With PBEsol+DMFT, we obtain for the (100) surface of manganese boride MnB [Cmcm] (slab thickness = 8.7 Å) a max. long-lived d moment (PM state) of 3.445 Bohr magnetons and a maximum instantaneous local moment of a d shell of 3.627 Bohr magnetons. Calculations on Co2Cu2Al intermetallic [R-3m] with PBEsol+DMFT yield a max. long-lived d moment (PM state) of 0.367 Bohr magnetons, a maximum instantaneous local moment of a d shell of 1.452 Bohr magnetons and a QP mass enhancement of 1.607. With PBEsol+DMFT, we obtain for the vanadium molybdenum tungsten oxide V2MoWO10 [P-4] a max. long-lived d moment (PM state) of 0.891 Bohr magnetons and a maximum instantaneous local moment of a d shell of 1.599 Bohr magnetons. Calculations on a two-dimensional structure of Mn2SSe2 [R-3m] (number of layers: 2) with PBEsol+DMFT yield a max. long-lived d moment (PM state) of 3.859 Bohr magnetons and a maximum instantaneous local moment of a d shell of 3.992 Bohr magnetons. With PBEsol+DMFT, we obtain for a (100) film of Hf2IrCo2 (about 10 Å thick (on the ordered crystal's own axes), with Ni for the outermost Co) a max. long-lived d moment (PM state) of 0.164 Bohr magnetons, a maximum instantaneous local moment of a d shell of 1.402 Bohr magnetons and a QP mass enhancement of 1.233. Calculations on the scandium bismuth ruthenium oxide ScBiRu2O6 [R3] with PBEsol+DMFT yield a max. long-lived d moment (PM state) of 0.619 Bohr magnetons and a maximum instantaneous local moment of a d shell of 1.404 Bohr magnetons. Calculations on a Li atom occupying an Ag lattice site (site 3 of 5) in PdAg5Sn2 intermetallic [P3m1] (x_Li = 20%) with PBEsol+DMFT yield a max. long-lived d moment (PM state) of 0.010 Bohr magnetons and a maximum instantaneous local moment of a d shell of 0.639 Bohr magnetons. Calculations on Mn2FeAl intermetallic [P4mm] with PBEsol+DMFT yield a max. long-lived d moment (PM state) of 2.947 Bohr magnetons and a maximum instantaneous local moment of a d shell of 3.307 Bohr magnetons. Calculations on the copper indium oxide Cu3InO6 [Cmmm] with PBEsol+DMFT yield a max. long-lived d moment (PM state) of 0.440 Bohr magnetons and a maximum instantaneous local moment of a d shell of 1.025 Bohr magnetons. With PBEsol+DMFT, we obtain for the (001) surface of CoNi2 intermetallic [I4_1/amd] (slab thickness = 10.3 Å) a max. long-lived d moment (PM state) of 1.831 Bohr magnetons and a maximum instantaneous local moment of a d shell of 1.946 Bohr magnetons. Calculations on an In atom occupying a Mn lattice site in scandium manganese fluoride ScMnF5 [C2/c] (1 in every 4 substituted) with PBEsol+DMFT yield a max. long-lived d moment (PM state) of 4.919 Bohr magnetons and a maximum instantaneous local moment of a d shell of 4.927 Bohr magnetons. Calculations on NiRu4 intermetallic [I4/mmm] with PBEsol+DMFT yield a max. long-lived d moment (PM state) of 0.159 Bohr magnetons, a maximum instantaneous local moment of a d shell of 1.589 Bohr magnetons and a QP mass enhancement of 1.327. Calculations on the (001) surface of HfW2TiO8 [Immm] (3.4 Å film) with PBEsol+DMFT yield a max. long-lived d moment (PM state) of 1.690 Bohr magnetons and a maximum instantaneous local moment of a d shell of 1.993 Bohr magnetons. With PBEsol+DMFT, we obtain for the calcium cobalt molybdenum oxide Ca2CoMoO6 [I4/m] a max. long-lived d moment (PM state) of 2.774 Bohr magnetons and a maximum instantaneous local moment of a d shell of 2.826 Bohr magnetons. Calculations on a Mo atom occupying a Hf lattice site in chromium hafnium arsenide CrHfAs2 [P-3m1] (1 in every 8 substituted) with PBEsol+DMFT yield a max. long-lived d moment (PM state) of 3.208 Bohr magnetons and a maximum instantaneous local moment of a d shell of 3.474 Bohr magnetons. With PBEsol+DMFT, we obtain for the (110) surface of ScCoPdAl intermetallic [F-43m] (slab thickness = 4.3 Å) a max. long-lived d moment (PM state) of 0.197 Bohr magnetons, a maximum instantaneous local moment of a d shell of 1.397 Bohr magnetons and a QP mass enhancement of 1.248.